the reaction Ir(EtCp)(chd)* → Ir(EtCp)* + chd* on Ir(211) precovered with 5.5 H per nm², 1.82 nm² cell, chd: 1,3-cyclohexadiene
functional: harmonic transition-state theory on r²SCAN+rVV10//rev-vdW-DF2
remark: the same calculation in rev-vdW-DF2 missed its lab check on clean surfaces' barriers; DFT didn't follow the whole path; the saddle is mainly another motion than the bond's breaking; may be too fast, as any rise to the separated fragments isn't counted
log10 of the reactive uptake coefficient at 300 °C, excluding site blocking by the layer: 0.0

CH3CH2CH3 adsorbed on the Al/Cu-terminated (001) surface of η2-CuAl, indexed with b < c < a
functional: rev-vdW-DF2
remark: this method missed its lab check
E_ads (negative if bound): -0.31 eV
E_form using CH4 gas and H2 gas as references: 1.03 eV

non-crystalline In–Ga–Zn oxide with [In]:[Ga]:[Zn] = 3:1:1, O atom (bonded to 3 In and 1 Zn; 3.89 Å from the defect) at interstitial H (charge -1; as H on metal; nearest metals Zn at 1.7 Å, In at 1.8 Å, Zn at 2.8 Å, Ga at 3.1 Å and In at 3.2 Å)
functional: r²SCAN
remark: such values missed their lab check; a learned potential made the glass; usually not the lowest form at this charge
nuclear quadrupole coupling constant C_Q of ¹⁷O: -2.33 MHz
η_Q: 0.18

AlSb (F-43m), interstitial O, neutral
functional: r²SCAN + T-matrix and Boltzmann transport
remark: this method missed its lab check; rough, as an atom is too loosely held to be harmonic
defect concentration for a 10% reduction in lattice thermal conductivity at 300 K: 5e+18 per cm³
defect concentration for a 50% reduction in lattice thermal conductivity at 300 K: 6.3e+19 per cm³

Mg substituting for W in amorphous W64B20N16, site average
functional: PBEsol on r²SCAN geometries
remark: not checked against measurements; a learned potential made the glass; only 2 sites gave a value; sites were chosen for an easy hop of the host's atom
binding energy with an adjacent tungsten vacancy, positive when binding is favorable: 0.55 eV

non-crystalline In–Ga–Zn oxide with [In]:[Ga]:[Zn] = 3:2:1, O atom (bonded to 1 In and 2 Ga; to 2 In and 1 Ga without the defect; 2.46 Å from the defect) at an O vacancy holding two H (charge 0; as two H on metals; the missing O was bonded to 2 In and 2 Ga; nearest metals Ga at 1.6 Å, Ga at 1.9 Å, In at 2.9 Å, In at 3.4 Å and In at 3.5 Å)
functional: HSE06 on r²SCAN geometries
remark: such values missed their lab check; a learned potential made the glass; includes a lasting rearrangement of the glass
nuclear quadrupole coupling constant C_Q of ¹⁷O: 4.93 MHz

ZnInGaO4 (R3m), V_O, ordered structure, O site coordinated by 1 Zn and 3 In, neutral charge state, defect concentration 1×10²⁰ cm⁻³
functional: PBEsol (partly with r²SCAN force constants) + T-matrix and Boltzmann transport
remark: the same calculation in r2SCAN missed its lab check; the real, disordered material conducts heat much less well; a lower structure may have been missed; this charge state may not be the stable one
average rate of phonon scattering by defects at 0.5 THz: 0.14 ns⁻¹
average rate of phonon scattering by defects at 1 THz: 4.6 ns⁻¹
average rate of phonon scattering by defects at 1.5 THz: 190 ns⁻¹

hydrolysis of the Si–N bond in the silicon nitride cluster model Si(NH2)3-NH2 by water in aqueous solution, pure water, 6 explicit water molecules added, via the associative pathway
functional: PBE0-D3(BJ)/SMD//B3LYP-D4
remark: this method missed its lab check; ωB97M-V's Si-N barriers are far below those from measured etch rates
largest free energy barrier at 25 °C measured from the reactants or any preceding minimum: 65.1 kJ/mol
lg(k/s⁻¹) per bond from Eyring theory in pure H2O at 25 °C: 1.4

amorphous phase of TiSi2O6, reaction Si-O + H2O → Si-OH + H-O of one molecule with one Si-O bond, for one representative 1.61 Å Si–O bond, attacked Si coordinated by 4 O, leaving O by 2 Si, Si–O–Si angle 134°
functional: r²SCAN+rVV10
remark: not checked against measurements; a learned potential made the glass; other bonds change too; the search is unsure in glasses with a metal; counted from a lower form of the glass
reactant complex energy with respect to the isolated molecule and the empty glass: -0.90 eV

reaction Ru(C2H5)Cp(CO)2* → Ru(C2H5)(CO)2* + (Cp)* on Ru(10-11)
functional: harmonic transition-state theory on optB88-vdW//rev-vdW-DF2
remark: the same calculation in rev-vdW-DF2 missed its lab check on barriers; DFT didn't follow the whole path
log10 of the rate constant of the forward reaction in s⁻¹ at 200 °C: 10.8
log10 of the rate constant of the forward reaction in s⁻¹ at 300 °C: 11.2
log10 of the rate constant of the forward reaction in s⁻¹ at 400 °C: 11.5
log10 of the reverse rate coefficient in s⁻¹ per surface site at 300 °C, for unit coverages of the reacting species: -2.4
log10 of the reactive sticking coefficient at 300 °C: 0.0

otherwise H-covered Si(001)-2×1 with rebonded SB steps, reaction In(CH3)3(g) → In(CH3)2* + CH3* (dissociative adsorption) at two neighbouring rebonded atoms at a step's foot (bare Si and bare Si), 4.73 nm² cell
functional: RPBE//r²SCAN+rVV10
remark: not checked against measurements
E_ads of the unreacted molecule (negative = bound): 0.11 eV
reaction energy relative to the separated reactants: -2.46 eV

bulk PbF2 (Fm-3m), etch reaction PbF2(s) + 2 HCl(g) → PbCl2(g) + 2 HF(g)
functional: rev-vdW-DF2//r²SCAN+rVV10
remark: only r2SCAN+rVV10 has a lab check's verdict
energy change of the overall reaction per etched atom: 1.51 eV

amorphous In-Ga oxide (In:Ga = 1:2), In atom (bonded to 6 O; to 5 O without the defect; 3.56 Å from the defect) at interstitial H (charge -1; as a hydroxyl; nearest metals Ga at 2.3 Å, In at 2.5 Å, In at 2.5 Å, In at 2.8 Å and Ga at 3.1 Å)
functional: LAK on r²SCAN geometries
remark: such values missed their lab check, which had only other elements; a learned potential made the glass; metals trap two of the electrons, and in HSE06 such forms are almost never as stable as charge +1; includes a lasting rearrangement of the glass
¹¹⁵In nuclear quadrupole coupling constant (C_Q): 101 MHz

amorphous In-Ga-O with In:Ga = 1:1, O atom (bonded to 2 In and 1 Ga; 3.18 Å from the defect) at an O vacancy (charge 0; the missing O was bonded to 2 In and 2 Ga; nearest metals In at 2.0 Å, Ga at 2.0 Å, Ga at 2.4 Å, In at 2.9 Å and In at 3.4 Å)
functional: r²SCAN
remark: such values missed their lab check; a learned potential made the glass
nuclear quadrupole coupling constant C_Q of ¹⁷O: 5.46 MHz
η_Q: 0.21

HfZrO4 (Pc), Au at the Hf position, polar orthorhombic phase, Hf and Zr in alternate (001) planes, charge -2, spin 1/2, about C1 symmetry, nucleus: O with 1 Hf at 2.14 Å, 2 Zr at 2.15 to 2.23 Å and 1 Au at 2.24 Å, 2.24 Å from the atom with the most spin
functional: DD-PBE0 on HSE06 geometries
¹⁷O hyperfine coupling (A_xx + A_yy + A_zz)/3: -52.8 MHz
¹⁷O anisotropic hfi parameter (A∥ − a)/2: -15.0 MHz
¹⁷O quadrupole coupling constant: -1.93 MHz
atomic spin population (Voronoi partitioning): 0.090 electrons

otherwise clean AlAs(110) surface, reaction SiH3* → SiH2* + H* (decomposition of an adsorbed fragment; the group's H moves to a surface Al atom that is two bonds from its site, and its Si atom bonds to a surface As atom that is three or more bonds from its site) at two bonded surface atoms (Al-SiH3 and As-H), slab area 1.36 nm² per cell
functional: transition-state theory on r²SCAN+rVV10
remark: this method missed its lab check on barriers
common logarithm of the barrier-crossing rate coefficient in s⁻¹ at 400 °C: 5.5
common logarithm of the barrier-crossing rate coefficient in s⁻¹ at 550 °C: 6.6
common logarithm of the barrier-crossing rate coefficient in s⁻¹ at 700 °C: 7.4

quartz (SiO2) (P3_221), defect pair of a native O interstitial and Zr at the Si position, total spin moment of 0 μB in the 0 charge state and 1 μB in the -1 charge state
functional: HISS
remark: a lower electronic state was found; the carrier changes its orbital on the way; one vibration describes it poorly; from an extrapolated curve; such barriers missed their lab check, and real ones can be far lower
classical thermal barrier for electron capture from the 1D configuration-coordinate model, starting charge state 0: 0.05 eV

BN (F-43m), Cr on B's site, charge -1, spin 2, about Cs symmetry, nucleus: B with 4 N at 1.51 to 1.59 Å, 2.58 Å from the atom with the most spin, mean of 4 alike
functional: HSE
remark: in a test radical the isotropic part was over 25% off the all-electron value
smallest-magnitude principal value of the ¹¹B hyperfine tensor: 1.70 MHz
middle ¹¹B hyperfine tensor eigenvalue (ordered by magnitude): 1.95 MHz
largest-magnitude principal value of A(¹¹B): 5.59 MHz
core-polarization contribution to the ¹¹B isotropic hyperfine coupling constant: -0.14 MHz

P vacancy near the interface between Al2O3 and In-terminated InP(001), IF 1, upper cation-terminated (001) InP face against Al2O3, depth 2.0 Å in InP, NN: 4 In
functional: TASK
remark: one site in one model; includes a wider rearrangement of the stack; not converged with the cell's size; a charge may be bound only by the small cell; the same calculation in HSE06 missed its lab check
trap energy E_T − E_V for the 0/-1 transition, with respect to the InP valence band: 1.15 eV

amorphous In-Zn-O with In:Zn = 5:1, In atom (bonded to 6 O; 3.25 Å from the defect) at an O vacancy holding one H (charge +1; as H on metal; the missing O was bonded to 4 In; nearest metals In at 2.0 Å, In at 2.4 Å, In at 2.5 Å, In at 2.7 Å and Zn at 3.1 Å)
functional: r²SCAN
remark: not checked against measurements; a learned potential made the glass; without the cell's charged background, about 0.2 eV higher per unit of positive charge; with the core hole its sign may differ
initial-state In 1s core-level shift (CLS) from the mean In binding energy in the defect-free film: 0.67 eV
change in the atom's initial-state In 1s binding energy on introducing the defect: 0.10 eV

the reaction SiH4* → SiH3* + H* on Si-terminated tetragonal MoSi2(112) precovered with 3.6 (Cp) per nm², 1.65 nm² cell
functional: harmonic transition-state theory on optB88-vdW//rev-vdW-DF2
remark: the same calculation in rev-vdW-DF2 missed its lab check on clean surfaces' barriers; the layer rearranges into a higher form than its reference, and a lower one may exist; the barrier may be too high, as the path starts above the reactants' lowest state; the search may have missed a lower arrangement of the layer
log10 of the reverse rate coefficient in s⁻¹ per surface site at 300 °C, for unit coverages of the reacting species: 3.0

the gas-phase dissociative electron attachment e⁻ + Al(NMe2)3 → Al(NMe2)2 + NMe2⁻
functional: CCSD(T)//ωB97X-D3(BJ)
remark: not checked against measurements
thermochemical reaction threshold ΔE(0 K): 3.51 eV

OH/H2O-terminated AlN(0001) (3:1, one adsorbate on each top Al atom), Cl atom (bonded to Mo; one of 2 alike) of intact adsorbed MoO2Cl2, surface coverage 1.00 nm⁻²
functional: PBEsol ΔSCF on r²SCAN+rVV10 geometries
remark: its lab check passed, but had no case like this; the slab has an unscreened polarization field; the surface is metastable, as it has a lower form; the slab's own field lowers the top's lines by roughly 0.55 eV against the substrate's; less sure, as electrons probably drifted into a level that the hole pulls down
Cl 2p3/2 BE (vs. E_vac of the adsorbate-free surface, one-point calibration to experiment): 203.85 eV

the reaction MoCl5* → MoCl4* + Cl* on Mo(110) precovered with 14.3 Al per nm², 1.12 nm² cell
functional: r²SCAN+rVV10//rev-vdW-DF2
remark: the same calculation in rev-vdW-DF2 missed its lab check on clean surfaces' barriers
TS energy vs. gas-phase reactant: -4.75 eV